formula; symmetry; theory; remark; electron effective mass [m_e]
SrTeF6; C2/m; TASK; doubtful; 1.71
ordered Sn0.5Ge0.5Bi2Te4; P2/m; rVV10; -; 0.12
CdAlSbS; R3m; r2SCAN+SOC; -; 0.16
Ti2Sn3S4Se6; Cm; r2SCAN-L; -; 0.88
HfP2O6Cl2; P-3m1; HSE12s; doubtful: the k-points may have missed a band edge, or a crossing of bands; 1.13
BeHg3S4; P-43m; DFT (PBEsol); -; 0.08
GaAl2B2N5; Imm2; TM; -; 0.42
Zn2CdHgTe2Se2; C2; r2SCAN meta-GGA; -; 0.08